First-principles data

Formula	Symmetry	experimental value	Theory	Result
ordered Na1.5Li0.5Mo3Se4	P1	-	r²SCAN	D_calc 5.81 g/cm^3; formation energy ΔEcp relative to the most competing phases 14 meV per atom; crystal binding energy relative to isolated atoms 4.13 eV per atom
Cs4RbBiNbO3	Pnnm	-	r2SCAN+rVV10	D_calc 4.19 g/cm^3; formation energy ΔEcp relative to the most competing phases 90 meV per atom; crystal binding energy relative to isolated atoms 3.75 eV per atom; DOS at the Fermi level 0.11 per eV per atom
Zr4Zn2O	C2/m	-	r²SCAN	D_calc 6.92 g/cm^3; formation energy ΔEcp relative to the most competing phases 26 meV per atom; crystal binding energy relative to isolated atoms 5.09 eV per atom; DOS at the Fermi level 0.87 per eV per atom
Y2O2S	P63/mmc	Y2O2S (hexagonal, P-3m1): density = 4.9 g/cm³	r²SCAN	D_calc 4.86 g/cm^3; crystal binding energy relative to isolated atoms 6.88 eV per atom
CuCr2Cl6	Cm	-	r²SCAN	D_calc 3.24 g/cm^3; formation energy ΔEcp relative to the most competing phases 103 meV per atom; crystal binding energy relative to isolated atoms 3.33 eV per atom; DOS at the Fermi level 0.56 per eV per atom
YHfB4	P6/mmm	-	r²SCAN	D_calc 7.88 g/cm^3; formation energy ΔEcp relative to the most competing phases -12 meV per atom; crystal binding energy relative to isolated atoms 6.74 eV per atom; DOS at the Fermi level 0.21 per eV per atom
calcium ferrite-type MgAl2O4	Pnma	MgAl2O4 (Fd-3m): cohesive energy = 6.101 eV per atom; MgAl2O4 (spinel): density = 3.6 g/cm³ (polycrystal, true density of electrofused product, pores excluded)	r²SCAN	D_calc 3.95 g/cm^3; formation energy ΔEcp relative to the most competing phases 90 meV per atom; crystal binding energy relative to isolated atoms 6.06 eV per atom
(NO2)SbF6	Cmmm	-	r2SCAN+rVV10	D_calc 3.62 g/cm^3; formation energy ΔEcp relative to the most competing phases -78 meV per atom; crystal binding energy relative to isolated atoms 3.62 eV per atom
SrLa4NiS4	Cmcm	-	r²SCAN	D_calc 5.38 g/cm^3; formation energy ΔEcp relative to the most competing phases 35 meV per atom; crystal binding energy relative to isolated atoms 5.37 eV per atom; DOS at the Fermi level 0.56 per eV per atom
Cu15O14(O2)	P-1	-	r2SCAN+U+rVV10	D_calc 6.46 g/cm^3; formation energy ΔEcp relative to the most competing phases 43 meV per atom
Li2Zr7N10	C2/m	-	r²SCAN	D_calc 5.08 g/cm^3; crystal binding energy relative to isolated atoms 6.44 eV per atom
NaSrSiTe3	C2/m	-	r²SCAN	D_calc 4.10 g/cm^3; formation energy ΔEcp relative to the most competing phases 15 meV per atom; crystal binding energy relative to isolated atoms 3.43 eV per atom
KHf6N8	P-3m1	-	r2SCAN+rVV10	D_calc 9.42 g/cm^3; formation energy ΔEcp relative to the most competing phases 70 meV per atom; crystal binding energy relative to isolated atoms 7.07 eV per atom; DOS at the Fermi level 0.16 per eV per atom
ordered ZnTe0.5Se0.5	I-42d	-	r2SCAN+rVV10	D_calc 5.57 g/cm^3; formation energy ΔEcp relative to the most competing phases 14 meV per atom; crystal binding energy relative to isolated atoms 2.81 eV per atom
BaLuHO2	P4/mmm	-	r²SCAN	D_calc 7.42 g/cm^3; formation energy ΔEcp relative to the most competing phases 55 meV per atom; crystal binding energy relative to isolated atoms 5.52 eV per atom
Ca12Cr11TaO48	C222	-	r2SCANh	D_calc 3.37 g/cm^3; formation energy ΔEcp relative to the most competing phases 40 meV per atom
MgBe3Se4	P-4m2	-	r²SCAN	D_calc 3.96 g/cm^3; formation energy ΔEcp relative to the most competing phases 50 meV per atom; crystal binding energy relative to isolated atoms 3.93 eV per atom
Li7AsO2	Fd-3m	-	r²SCAN	D_calc 2.38 g/cm^3; formation energy ΔEcp relative to the most competing phases 137 meV per atom; crystal binding energy relative to isolated atoms 3.34 eV per atom
RuOs3Al4Si2	Amm2	-	r²SCAN	D_calc 10.45 g/cm^3; formation energy ΔEcp relative to the most competing phases 2 meV per atom; crystal binding energy relative to isolated atoms 6.07 eV per atom; DOS at the Fermi level 0.04 per eV per atom
Cu3AuH	Pm-3m	-	r²SCAN	D_calc 11.85 g/cm^3; formation energy ΔEcp relative to the most competing phases 82 meV per atom; crystal binding energy relative to isolated atoms 3.44 eV per atom; DOS at the Fermi level 0.23 per eV per atom
V5O9	C2/c	-	r²SCAN	D_calc 4.39 g/cm^3; formation energy ΔEcp relative to the most competing phases 77 meV per atom; crystal binding energy relative to isolated atoms 6.09 eV per atom; DOS at the Fermi level 0.19 per eV per atom
LiGdMg2Mo6O16	P3m1	-	r2SCAN+U	D_calc 5.32 g/cm^3; formation energy ΔEcp relative to the most competing phases 89 meV per atom
NaSr3Th2Cu5Si5	R3m	-	r2SCAN+rVV10	D_calc 5.47 g/cm^3; formation energy ΔEcp relative to the most competing phases 49 meV per atom; crystal binding energy relative to isolated atoms 4.48 eV per atom; DOS at the Fermi level 0.28 per eV per atom
Zr2CO	R-3m	-	r²SCAN	D_calc 6.94 g/cm^3; crystal binding energy relative to isolated atoms 7.30 eV per atom; DOS at the Fermi level 0.309 per eV per atom
Ag2CdGeS4	Pmn21	density = 4.8334 g/cm³ (orthorhombic, Pmn2_1, X-ray density)	r2SCAN+rVV10	D_calc 4.86 g/cm^3; formation energy ΔEcp relative to the most competing phases -9 meV per atom; crystal binding energy relative to isolated atoms 3.43 eV per atom
Ti2TaAuHgC2	P2/m	-	GGA-PBEsol	D_calc 11.98 g/cm^3; formation energy ΔEcp relative to the most competing phases -14 meV per atom; DOS at the Fermi level 0.45 per eV per atom
CsIr4Al3Ge	P4/nmm	-	r²SCAN	D_calc 10.60 g/cm^3; formation energy ΔEcp relative to the most competing phases 18 meV per atom; crystal binding energy relative to isolated atoms 5.66 eV per atom; DOS at the Fermi level 0.21 per eV per atom
ordered Mg0.5Zn0.5SiO3	R3	-	r²SCAN	D_calc 4.53 g/cm^3; formation energy ΔEcp relative to the most competing phases 108 meV per atom; crystal binding energy relative to isolated atoms 5.63 eV per atom
Al2W3N6	P63/mcm	-	r²SCAN	D_calc 10.71 g/cm^3; crystal binding energy relative to isolated atoms 6.41 eV per atom
Rb3Sc3Te2Se4	P-3m1	-	r2SCAN+rVV10	D_calc 4.55 g/cm^3; formation energy ΔEcp relative to the most competing phases 18 meV per atom; crystal binding energy relative to isolated atoms 4.28 eV per atom
ordered SrGe0.25Si0.75O4H2	C2	-	r²SCAN	D_calc 3.63 g/cm^3; formation energy ΔEcp relative to the most competing phases 6 meV per atom; crystal binding energy relative to isolated atoms 5.09 eV per atom
La6Cu16InAl6	Fm-3m	-	r²SCAN	D_calc 6.83 g/cm^3; crystal binding energy relative to isolated atoms 4.07 eV per atom; DOS at the Fermi level 0.62 per eV per atom